optB88-vdW predicts that the (010) surface of CuBiS2 in Fdd2 (9.7 Å film) (remark: doubtful: the cells may differ in a second way, such as a distortion that only some of them made, so their differences needn't come from the stated change) has a theoretical lowest direct bandgap of 1.120 eV. As measured, bulk CuBiS2 (Pnma) has a band gap of 1.65 eV (approximate value). HSE06 hybrid DFT gives beryllium at the germanium position in Ga2GeO5 in #58 (1 out of 4) a theoretical largest eigenvalue gap in the neighborhood of the Fermi level of 1.839 eV, a theoretical gap between the highest occupied and lowest unoccupied levels of 1.800 eV, a total magnetic moment per cell of 2 μB and a largest local magnetic moment (spin contribution) of 1.021 μB. r2SCAN meta-GGA gives Sr2CuO2ClI in I4mm a density of states within about 0.4 eV of the Fermi energy of 0.135 states/eV per atom. GGA-PBEsol gives nickel at the silicon position in HP3-silicon(IV) sulfide (1 out of 8) a total magnetic moment per cell of 2 μB and a largest local magnetic moment (spin contribution) of 0.765 μB. r2SCAN+rVV10 predicts that the (101) surface of SrNi2Ge2 in I4/mmm (3.8 Å film) has a surface energy per unit area of 1.23 J/m2. GGA-PBEsol predicts that ordered ZnW0.5Mo0.5N2 in #187 (remark: doubtful: the gap is so narrow that the bands may be inverted) has an effective mass of electrons of 0.48 m₀. GGA-PBEsol predicts that a neutral C interstitial in YAuGa6 in P4/mmm (32-atom cell) has a density of states within about 0.4 eV of the Fermi energy of 0.335 states/eV per atom. DFT-LDA predicts that a sheet of GeBiTe3 in #162 (layer count 2) has a valence band maximum below the vacuum level of 5.26 eV.